First-principles data

ordered SnS$_{1.5}$Te$_{0.5}$ (P3m1, #156), neutral S antisite on the Sn site (S$_{\mathrm{Sn}}$) (next to 6 S), 24-atom supercell, referenced to the pure elements; PBE+D3(BJ); formation energy 2.8 eV
CuAl$_{3}$ (C2/m, #12), neutral Cu antisite on the Al site (Cu$_{\mathrm{Al}}$) (next to 9 Al and 3 Cu), 48-atom supercell, Cu-rich conditions; LDA (remark: doubtful: it includes the strain energy of another functional's geometry); formation energy -0.2 eV
Sr$_{2}$TiTaO$_{6}$ (P4/mmm, #123), neutral interstitial H atom (H$_{\mathrm{i}}$), 30-atom supercell, referenced to the pure elements; r²SCAN; formation energy 2.8 eV
TiSTe, neutral Te-site vacancy (V$_{\mathrm{Te}}$) in a sheet, +3% equibiaxial in-plane strain on a 36-atom cell, with the pure elements as reservoirs; PBEsol; formation energy 1.6 eV
Ag$_{2}$HfWS$_{6}$ (R3, #146), neutral interstitial Li atom (Li$_{\mathrm{i}}$), 30-atom supercell, referenced to the pure elements; LDA (remark: doubtful: it includes the strain energy of another functional's geometry); formation energy -2.1 eV
hexagonal close-packed Al, neutral interstitial N atom (N$_{\mathrm{i}}$), 36-atom supercell, referenced to the pure elements; PBEsol; formation energy -1.2 eV
YInAlN$_{3}$ (P3m1, #156), neutral Al-site vacancy (V$_{\mathrm{Al}}$), 24-atom supercell, referenced to the pure elements; AM05 (remark: doubtful: it includes the strain energy of another functional's geometry); formation energy 7.0 eV
C15 Laves phase TaV$_{2}$, neutral interstitial N atom (N$_{\mathrm{i}}$), 24-atom supercell, Ta-rich conditions; r²SCAN; formation energy -2.2 eV